DFT results

* gas-phase reaction MoOF4 + Si(NH2)4 → Mo(OSi(NH2)3)(NH2)F4, second reactant: a molecular model of an amino group; surface modeled: silicon nitride: transition-state theory with Eckart tunneling on ωB97M-V//ωB97X-D3(BJ) (ωB97X-V for some structures) (remark: not checked against measurements; part of the path wasn't followed, so the barrier may be higher) log10 of the high-pressure-limit rate constant (cm³ molecule⁻¹ s⁻¹) at 100 °C -24.9, log10 of the high-pressure-limit rate constant (cm³ molecule⁻¹ s⁻¹) at 200 °C -22.8, log10 of the high-pressure-limit rate constant (cm³ molecule⁻¹ s⁻¹) at 300 °C -21.5, log10 of the high-pressure-limit rate constant (cm³ molecule⁻¹ s⁻¹) at 400 °C -20.5
* gas-phase protolysis Ir(EtCp)(chd) + CH3OH → Ir(CH3O)(chd) + EtCpH, EtCpH: 1-ethylcyclopentadiene, chd: 1,3-cyclohexadiene: transition-state theory with Eckart tunneling on PBE0-D3(BJ)//ωB97X-D3(BJ) (remark: the same calculation in ωB97M-V missed its lab check on rates; part of the path wasn't followed, so the barrier may be higher) log10 of the high-pressure-limit rate constant (cm³ molecule⁻¹ s⁻¹) at 100 °C -33.5, log10 of the high-pressure-limit rate constant (cm³ molecule⁻¹ s⁻¹) at 200 °C -29.5, log10 of the high-pressure-limit rate constant (cm³ molecule⁻¹ s⁻¹) at 300 °C -26.8, log10 of the high-pressure-limit rate constant (cm³ molecule⁻¹ s⁻¹) at 400 °C -25.0
* the gas-phase reaction Hf(CH3O)(MeCp)2(CH3) + SiH3NHSiH3 → Hf(N(SiH3)2)(CH3O)(MeCp)(CH3) + MeCpH, second reactant: a molecular model of an imide bridge; surface modeled: silicon nitride; MeCpH: 1-methylcyclopentadiene: transition-state theory with Eckart tunneling on ωB97M-V//ωB97X-D3(BJ) (remark: not checked against measurements) log10 of the high-pressure-limit rate constant (cm³ molecule⁻¹ s⁻¹) at 100 °C -32.7, log10 of the high-pressure-limit rate constant (cm³ molecule⁻¹ s⁻¹) at 200 °C -29.3, log10 of the high-pressure-limit rate constant (cm³ molecule⁻¹ s⁻¹) at 300 °C -27.1, log10 of the high-pressure-limit rate constant (cm³ molecule⁻¹ s⁻¹) at 400 °C -25.5
* gas-phase protolysis MoOCl4 + (CH3)3CNH2 → MoO((CH3)3CNH)Cl3 + HCl: transition-state theory with Eckart tunneling on PBE0-D3(BJ)//ωB97X-D3(BJ) (remark: the same calculation in ωB97M-V missed its lab check on rates) log10 of the high-pressure-limit rate constant (cm³ molecule⁻¹ s⁻¹) at 100 °C -18.1, log10 of the high-pressure-limit rate constant (cm³ molecule⁻¹ s⁻¹) at 200 °C -17.5, log10 of the high-pressure-limit rate constant (cm³ molecule⁻¹ s⁻¹) at 300 °C -17.1, log10 of the high-pressure-limit rate constant (cm³ molecule⁻¹ s⁻¹) at 400 °C -16.8
* gas-phase oxidative addition MoCp(CO)(NO) + CH3CH2I → Mo(C2H5)CpI(CO)(NO): transition-state theory with Eckart tunneling on r²SCAN-D4//ωB97X-D3(BJ) (ωB97X-V for some structures) (remark: the same calculation in ωB97M-V missed its lab check on rates; may be far slower at low pressure; backside and radical paths weren't searched) log10 of the high-pressure-limit rate constant (cm³ molecule⁻¹ s⁻¹) at 100 °C -13.9, log10 of the high-pressure-limit rate constant (cm³ molecule⁻¹ s⁻¹) at 200 °C -14.3, log10 of the high-pressure-limit rate constant (cm³ molecule⁻¹ s⁻¹) at 300 °C -14.5, log10 of the high-pressure-limit rate constant (cm³ molecule⁻¹ s⁻¹) at 400 °C -14.6
* gas-phase reaction HCl + Si(OH)(OSiH3)3 → H2O + SiCl(OSiH3)3, second reactant: a molecular model of a lone silanol; surface modeled: silica: transition-state theory with Eckart tunneling on PW6B95-D3(BJ)//ωB97X-D3(BJ) (remark: not checked against measurements) log10 of the high-pressure-limit rate constant (cm³ molecule⁻¹ s⁻¹) at 100 °C -26.4, log10 of the high-pressure-limit rate constant (cm³ molecule⁻¹ s⁻¹) at 200 °C -23.9, log10 of the high-pressure-limit rate constant (cm³ molecule⁻¹ s⁻¹) at 300 °C -22.2, log10 of the high-pressure-limit rate constant (cm³ molecule⁻¹ s⁻¹) at 400 °C -21.0
* the gas-phase protolysis MoF5 + HCl → MoClF4 + HF: transition-state theory with Eckart tunneling on r²SCAN-D4//ωB97X-D3(BJ) (remark: the same calculation in ωB97M-V missed its lab check on rates) log10 of the high-pressure-limit rate constant (cm³ molecule⁻¹ s⁻¹) at 100 °C -12.6, log10 of the high-pressure-limit rate constant (cm³ molecule⁻¹ s⁻¹) at 200 °C -12.8, log10 of the high-pressure-limit rate constant (cm³ molecule⁻¹ s⁻¹) at 300 °C -12.8, log10 of the high-pressure-limit rate constant (cm³ molecule⁻¹ s⁻¹) at 400 °C -12.9
* protolytic ligand substitution of NbF5(g) with (CH3)2NNH2(g) that produces Nb(CH3N(CH3)NH)F4(g) and releases HF(g): transition-state theory with Eckart tunneling on r²SCAN-D4//ωB97X-D3(BJ) (remark: the same calculation in ωB97M-V missed its lab check on rates; the pair may be trapped as a complex) log10 of the high-pressure-limit rate constant (cm³ molecule⁻¹ s⁻¹) at 100 °C -14.1, log10 of the high-pressure-limit rate constant (cm³ molecule⁻¹ s⁻¹) at 200 °C -14.3, log10 of the high-pressure-limit rate constant (cm³ molecule⁻¹ s⁻¹) at 300 °C -14.4, log10 of the high-pressure-limit rate constant (cm³ molecule⁻¹ s⁻¹) at 400 °C -14.4
* gas-phase oxidative-addition pathway from NiCl2 + Si2H6 to Ni(SiH3)2Cl2: transition-state theory with Eckart tunneling on r²SCAN-D4//ωB97X-D3(BJ) (remark: the same calculation in ωB97M-V missed its lab check on rates; spin-contaminated; part of the path wasn't followed, so the barrier may be higher; needs a change of spin, so may be far slower; may be far slower at low pressure; a path in another spin may be far faster) decadic logarithm of the infinite-pressure rate coefficient in cm³ s⁻¹ molecule⁻¹ for the singlet route at 100 °C -13.6, decadic logarithm of the infinite-pressure rate coefficient in cm³ s⁻¹ molecule⁻¹ for the singlet route at 200 °C -13.7, decadic logarithm of the infinite-pressure rate coefficient in cm³ s⁻¹ molecule⁻¹ for the singlet route at 300 °C -13.7, decadic logarithm of the infinite-pressure rate coefficient in cm³ s⁻¹ molecule⁻¹ for the singlet route at 400 °C -13.7
* the gas-phase reaction CH3CH2SH + cyclo[OSiH2OSiH2OSiH2OSiH2] → CH3CH2SSiH2OSiH2OSiH2OSiH2OH, second reactant: a molecular model of a siloxane ring of four Si; surface modeled: silica: transition-state theory with Eckart tunneling on PW6B95-D3(BJ)//ωB97X-D3(BJ) (remark: not checked against measurements) log10 of the high-pressure-limit rate constant (cm³ molecule⁻¹ s⁻¹) at 100 °C -33.4, log10 of the high-pressure-limit rate constant (cm³ molecule⁻¹ s⁻¹) at 200 °C -29.7, log10 of the high-pressure-limit rate constant (cm³ molecule⁻¹ s⁻¹) at 300 °C -27.2, log10 of the high-pressure-limit rate constant (cm³ molecule⁻¹ s⁻¹) at 400 °C -25.5
* gas-phase ligand-exchange reaction ZrCl4 + SiH3N(CH3)2 → Zr(N(CH3)2)Cl3 + SiH3Cl: transition-state theory with Eckart tunneling on CCSD(T)//ωB97X-D3(BJ) (remark: not checked against measurements; its basis overbinds saddles with such heavy atoms, so the barrier is probably too low) log10 of the high-pressure-limit rate constant (cm³ molecule⁻¹ s⁻¹) at 100 °C -18.8, log10 of the high-pressure-limit rate constant (cm³ molecule⁻¹ s⁻¹) at 200 °C -18.0, log10 of the high-pressure-limit rate constant (cm³ molecule⁻¹ s⁻¹) at 300 °C -17.5, log10 of the high-pressure-limit rate constant (cm³ molecule⁻¹ s⁻¹) at 400 °C -17.1
* the gas-phase protolysis Si(CH3)4 + HCOOH → Si(CH3)3(OCHO) + CH4: transition-state theory with Eckart tunneling on PW6B95-D3(BJ)//ωB97X-D3(BJ) (remark: the same calculation in ωB97M-V missed its lab check on rates) log10 of the high-pressure-limit rate constant (cm³ molecule⁻¹ s⁻¹) at 100 °C -37.6, log10 of the high-pressure-limit rate constant (cm³ molecule⁻¹ s⁻¹) at 200 °C -32.8, log10 of the high-pressure-limit rate constant (cm³ molecule⁻¹ s⁻¹) at 300 °C -29.5, log10 of the high-pressure-limit rate constant (cm³ molecule⁻¹ s⁻¹) at 400 °C -27.2
* protonolysis reaction BCl3(g) + HN(CH3)2(g) → BCl2N(CH3)2(g) + HCl(g): transition-state theory with Eckart tunneling on ωB97M-V//ωB97X-D3(BJ) (remark: this method missed its lab check on rates; overstated, as the saddle lies below the reactants) log10 of the high-pressure-limit rate constant (cm³ molecule⁻¹ s⁻¹) at 100 °C -13.8, log10 of the high-pressure-limit rate constant (cm³ molecule⁻¹ s⁻¹) at 200 °C -13.9, log10 of the high-pressure-limit rate constant (cm³ molecule⁻¹ s⁻¹) at 300 °C -14.0, log10 of the high-pressure-limit rate constant (cm³ molecule⁻¹ s⁻¹) at 400 °C -14.0
* the gas-phase protolysis MoOCl4 + CH3CH(CH3)OH → MoO(CH3CH(CH3)O)Cl3 + HCl: transition-state theory with Eckart tunneling on ωB97M-V//ωB97X-D3(BJ) (remark: this method missed its lab check on rates) log10 of the high-pressure-limit rate constant (cm³ molecule⁻¹ s⁻¹) at 100 °C -15.0, log10 of the high-pressure-limit rate constant (cm³ molecule⁻¹ s⁻¹) at 200 °C -15.1, log10 of the high-pressure-limit rate constant (cm³ molecule⁻¹ s⁻¹) at 300 °C -15.1, log10 of the high-pressure-limit rate constant (cm³ molecule⁻¹ s⁻¹) at 400 °C -15.1
* gas-phase ligand exchange Ni(EtCp)2 + AlH3 → NiH(EtCp) + AlH2(EtCp): transition-state theory with Eckart tunneling on PBE0-D3(BJ)//ωB97X-D3(BJ) (remark: not checked against measurements; in ωB97M-V at 300 °C it's limited by the products' separation, so only an upper bound; overstated, as the saddle lies below the reactants) log10 of the high-pressure-limit rate constant (cm³ molecule⁻¹ s⁻¹) at 100 °C -17.0, log10 of the high-pressure-limit rate constant (cm³ molecule⁻¹ s⁻¹) at 200 °C -14.8, log10 of the high-pressure-limit rate constant (cm³ molecule⁻¹ s⁻¹) at 300 °C -13.4, log10 of the high-pressure-limit rate constant (cm³ molecule⁻¹ s⁻¹) at 400 °C -13.1
* protonolysis reaction SiH(CH3)3(g) + HCl(g) → SiCl(CH3)3(g) + H2(g): transition-state theory with Eckart tunneling on CCSD(T)//ωB97X-D3(BJ) (remark: the same calculation in ωB97M-V missed its lab check on rates) log10 of the high-pressure-limit rate constant (cm³ molecule⁻¹ s⁻¹) at 100 °C -32.4, log10 of the high-pressure-limit rate constant (cm³ molecule⁻¹ s⁻¹) at 200 °C -28.3, log10 of the high-pressure-limit rate constant (cm³ molecule⁻¹ s⁻¹) at 300 °C -25.6, log10 of the high-pressure-limit rate constant (cm³ molecule⁻¹ s⁻¹) at 400 °C -23.6